Computed values

With hybrid DFT (HSE06), we obtain for the (N<sub>C</sub>–Be<sub>C</sub>) defect complex in cubic diamond (carbon) (charge 0, spin 1/2, about Cs symmetry, nucleus: Be with 1 N at 1.62 Å and 3 C at 1.64 to 1.77 Å, part of the defect, 1.77 Å from the atom with the most spin) a smallest in absolute value of the three ⁹Be principal hyperfine couplings of -4.49 MHz, a principal hyperfine value of Be-9, middle in magnitude of 7.20 MHz and a ⁹Be hyperfine tensor principal value of greatest absolute size of 7.51 MHz. Calculations on the (Si<sub>B</sub>–Be<sub>B</sub>) defect complex in h-boron nitride (at the measured lattice, charge +1, spin 1/2, about C1 symmetry, nucleus: Be with 3 N at 1.55 to 1.58 Å, part of the defect, 1.58 Å from the atom with the most spin) with hybrid DFT (HSE06) yield a smallest in absolute value of the three ⁹Be principal hyperfine couplings of 1.79 MHz, a principal hyperfine value of Be-9, middle in magnitude of 4.76 MHz and a ⁹Be hyperfine tensor principal value of greatest absolute size of 4.94 MHz.